Simulation summary

rev-vdW-DF2 predicts that solid W(C8H10NO)2O2 (C8H10NO has SMILES CC(C)([O-])c1ccccn1) (Pbca molecular crystal, 8 f.u. per primitive cell) has a ⟨W–O⟩ of 1.854 angstrom, a ⟨W–N⟩ of 2.353 angstrom, a nearest O–H distance between neighboring molecules of 2.31 angstrom, a closest intermolecular H···H contact of 2.11 angstrom, a nearest C–H distance between neighboring molecules of 2.73 angstrom and a nearest W–C distance between neighboring molecules of 4.06 angstrom.
r2SCAN+rVV10 gives a gain peak (mostly the bend of CH bonded to two C and Ru) in the infrared difference spectrum (after less before, reacting groups only, field normal to the surface, 20 cm-1 line width) of the step aniline → NHPh* + H* (aniline dissociates at a bond to H) on Ru(0001) with no preadsorbed species (1.0 nm² per periodic cell) (remark: not checked against measurements; the product may have lower forms) an IR band strength gained per cell, quoted for a single line with the same peak height of 1.3 km/mol.
r2SCAN+rVV10 gives chlorine-modified α-Al2O3(0001) (7.3 O/nm² of the bare surface replaced, each by 2 Cl) (1.37 nm² slab cell) (remark: a rebuilt layer, which a real surface needn't reach; from a provisional projection) an ICOHP_avg,before of retained Al–O back bonds for surface Al that ends up bonded to 1 added Cl of -4.72 eV and a mean ICOHP of the intact Al–O back bonds after modification, for surface Al bonded to 1 added Cl of -4.91 eV.
optB88-vdW//r2SCAN+rVV10 gives the reaction [C4H9S]* + Ru(EtCp)2 → EtCp* + [C4H9S]Ru(EtCp) (Ru(EtCp)2 = bis(ethylcyclopentadienyl)ruthenium) at a full inhibitor layer of butanethiol (bound by BuSH → C4H9S* + ½ H2; 5.9 per nm²), less one molecule per cell, on Mo (110), bare (in-plane cell area 1.54 nm²) (remark: not checked against measurements; a structure isn't fully relaxed; from a constrained structure, not a true saddle) a transition-state energy referenced to the reactants at infinite separation of 4.45 eV and an Ea from the adsorbed state of 5.32 eV.